| formula | symmetry | functional | states at the Fermi level [per eV per atom] |
|---|---|---|---|
| NiZn2 | P4/mmm | r²SCAN | 0.33 |
| Mg3Cu8In | P3m1 | r²SCAN | 0.36 |
| FeNiCu | Imm2 | r²SCAN | 0.48 |
| Sr2Ag5Zn5 | Pmmm | r²SCAN | 0.39 |